Calculations on AcCuAsH in P3m1 with r²SCAN shifted to the HSE06 gap yield an ordinary refractive index at 589 nm of 4.56 and a nc(589 nm) of 5.40.

Calculations on monoclinic SnMnTlCl₅ in C2/c with r²SCAN+U+rVV10 shifted to the HSE06 gap yield an index of refraction at 589 nm almost perpendicular to the ab-plane of 1.99, a refractive index for 589 nm light polarised at an angle of 6° to the a-axis of 2.00 and a refractive index along the b axis at 589 nm of 2.03.

With r²SCAN+rVV10 shifted to the HSE06 gap, we obtain for monoclinic VRbP₂S₇ in C2 a nc(589 nm) of 2.18, a refractive index along the b axis at 589 nm of 2.35 and an index of refraction for 589 nm light polarized perpendicular to the bc-plane of 2.40.

Calculations on orthorhombic AuCs₃F₂ in Pmc2₁ with r²SCAN+rVV10 shifted to the HSE06 gap yield a real part of the refractive index for E ∥ a at 589 nm of 2.11, a refractive index along the b axis at 589 nm of 1.96 and a nc(589 nm) of 1.94.

Calculations on Au2Se3 in C2/c with r²SCAN+rVV10 shifted to the HSE06 gap yield a refractive index along the b axis at 589 nm of 4.18, a refractive index at 589 nm normal to the ab plane of 3.22 and a real part of the refractive index for E ∥ a at 589 nm of 4.35.

Calculations on rhombohedral AgK₂AsBr₆ in R3̄ with r²SCAN+rVV10 shifted to the HSE06 gap yield an ordinary refractive index at 589 nm of 2.59 and a nc(589 nm) of 2.63.

Calculations on triclinic PtC₄O₂N₂H₁₀Cl₂ in P1̄ with r²SCAN+rVV10 shifted to the HSE06 gap yield a refractive index (589 nm, nearly ⊥ bc plane) of 1.72, a refractive index at 589 nm at 28° to the c axis of 1.82 and an index of refraction at 589 nm along a principal axis tilted 15° from b of 1.94.

Calculations on triclinic Nb₄MnO₁₂ in P1 with r²SCAN+U shifted to the HSE06 gap yield a refractive index at 589 nm at 14° to the c axis of 2.34, a refractive index along the b axis at 589 nm of 2.36 and a refractive index for 589 nm light polarised at an angle of 12° to the a-axis of 2.39.